Computed values

Task: estimate the r2SCAN with semicore states result for an O atom (bonded to 1 In and 3 Zn at 1.91 to 2.13 Å) in glassy InGaZnO<sub>4</sub> (defect-free, melt-quenched sample 1) (remark: such values missed their lab check; a learned potential made the glass).
Answer: C_Q(¹⁷O) -1.21 MHz

Q: What does rev-vdW-DF2 give for the reaction Rh(cyclo[CH2CHCHCHCHCH])(EtCp)* → Rh(EtCp)* + cyclo[CH2CHCHCHCHCH]* on Rh(211) (remark: this method puts whole depositions too far uphill; a bond is so stretched that an adsorbate may be little more than its pieces)?
A: The reaction energy at infinite separation of the adsorbed species is -0.42 eV.

Q: What does transition-state theory on r2SCAN+rVV10 (no better than guessing on published processes) give for the initial uptake of tetrakis(dimethylamido)molybdenum with no inhibitor on bare Mo(110) versus methylated amorphous SiO2 (a model of SiOCH), with 2.8 Si-CH3 and 1.4 OH per nm² (precursor at 10 Pa) (remark: this method missed its lab check on sticking probabilities; first steps on ideal surfaces, not a film's selectivity; one patch of a glass that a learned potential made; the slab may have a lower form; this approach missed its lab check on selectivity; uptake on Mo(110) may be too high)?
A: The log10 of the relative uptake rate on Mo(110) versus SiOCH at 150 °C is 0.0, the log10 of the relative uptake rate on Mo(110) versus SiOCH at 250 °C is 0.0 and the log10 of the relative uptake rate on Mo(110) versus SiOCH at 350 °C is 0.3.

Q: What does rev-vdW-DF2//r2SCAN+rVV10 give for the etch step (*Si)2GeF2 → the surface without it + GeF2(g) (GeF2 leaving; once the site has reacted with 1 F2; Ge in place of the reacting Si atom) on mono-F-terminated Si(100)-(2×1) (one F bonded to each dimer atom) (periodic surface cell, 1.18 nm² in area) (remark: r2SCAN+rVV10 missed its lab check on barriers)?
A: The barrier height is 1.60 eV, the energy barrier of the back reaction from the adsorbed products is 0.28 eV and the overall barrier including desorption (largest rise from any state to a later one) is 1.75 eV.

Task: estimate the r2SCAN on r2SCAN+rVV10 geometries result for the reaction Si-N + H2S → Si-SH + H-N of one molecule with one Si-N bond in amorphous Si3N4 (at one 1.81 Å bond picked as typical, with the attacked Si bonded to 4 N, and the leaving N to 3 Si at angles of 114° and 125° to the bond) (remark: barely checked against measurements; a learned potential made the glass; other bonds change too; probably about 0.2 eV too low, to judge by coupled cluster on molecules; the highest of 2 saddles; a higher saddle may lie on the way).
Answer: energy of the transition state with respect to the separated reactants (free molecule and glass) 5.33 eV

Task: estimate the rev-vdW-DF2 result for the band of the O-H stretch of OH bonded to Hf (one mode per cell) at the reacting site before the step O-H* + SiMe3Cl → O-SiMe3* + HCl on hydroxylated monoclinic HfO2(-111), with 2.3 terminal OH and 2.3 bridging OH per nm² (1.3 nm² cell).
Answer: average length of the bonds undergoing the stretching vibration 0.972 Å

Task: estimate the r2SCAN+rVV10 result for the etch step (*O)2SiF2 + CH3F(g) → (*O)SiF3 + *OCH3 (CH3F breaking the Si-O back bond) on hydroxylated α-quartz SiO<sub>2</sub>(0001) (9.7 geminal silanols/nm²) (simulation box with 1.44 nm² in-plane area).
Answer: vacuum-aligned HOMO level of the starting slab -8.17 eV, position of the slab's lowest empty level prior to reaction, with the vacuum level set to zero -1.95 eV and change in surface-normal dipole per cell with products adsorbed vs. the pre-reaction surface (outward positive) -0.10 e Å

Q: What does r2SCAN meta-GGA give for W impurity at the (21-31) twin boundary of hcp Ru (Ru-site substitution, d = 1.6 Å from the GB plane, GB area per solute 0.93 nm²) (remark: this method missed its lab check)?
A: The energy of the segregated solute minus that of the solute on a substitutional site in bulk Ru is -0.07 eV.

Task: estimate the r2SCAN + Landauer transport result for C at the Σ5 (001) twist grain boundary in fcc Cu (interstitial, 3.13 solute atoms per nm²) (remark: this method missed its lab check on pure metals' clean boundaries; the solute changed the boundary's structure; may not be converged).
Answer: segregation-induced change in GB specific resistance 0.329 fΩ m², areal resistance 0.487 fΩ m², ⟨R⟩, average electron reflection probability 35.0 % and Landauer G/A 0.7188 ×10¹⁵ S/m²

Task: estimate the detailed balance with unit sticking on rev-vdW-DF2 result for Sc(Me-amd)3 adsorbed on Al/Sc-terminated Al3Sc(111) (Me-amd: N,N'-dimethylacetamidinate) (remark: this method missed its lab check on binding energies).
Answer: base-10 logarithm of the desorption rate constant in s⁻¹ at 200 °C -3.9, base-10 logarithm of the desorption rate constant in s⁻¹ at 300 °C 0.8 and base-10 logarithm of the desorption rate constant in s⁻¹ at 400 °C 4.1

Q: What does harmonic transition-state theory on RPBE//rev-vdW-DF2 give for the reaction NiCl<sub>2</sub>* + Si* → NiCl* + SiCl* on Ni-terminated δ-Ni<sub>2</sub>Si(100) (axes b < a < c) (remark: the surface itself rearranges; the saddle is only one stage's, and another may be higher; DFT didn't follow the whole path)?
A: The log10 of the site-normalized forward rate constant in s⁻¹ at unit coverages, 200 °C is 9.3, the log10 of the site-normalized forward rate constant in s⁻¹ at unit coverages, 300 °C is 9.9 and the log10 of the site-normalized forward rate constant in s⁻¹ at unit coverages, 400 °C is 10.3.

Q: What does rev-vdW-DF2 give for N<sub>2</sub>H<sub>4</sub> on Mo(110) with 5.3 preadsorbed Br atoms per nm² (slab area 1.12 × 10⁻¹⁴ cm² per cell) (remark: the layer rearranges into a higher form than its reference, and a lower one may exist)?
A: The net Bader charge of the adsorbate is 0.10 e, the adsorption-induced work function change is -0.53 eV and the maximum harmonic vibrational wavenumber of the adsorbate is 3364 cm-1.